Compound & Symmetry & System & Functional & Remark & CBM effective mass [m₀] \\
\hline
In$_{2}$LiNaSe$_{4}$ & I-4 & - & DFT-PBEsol & - & 0.21 \\
Al$_{2}$LaLuO$_{6}$ & R3 & (0001)-plane biaxial strain: -0.5% & optB88-vdW & doubtful & 1.46 \\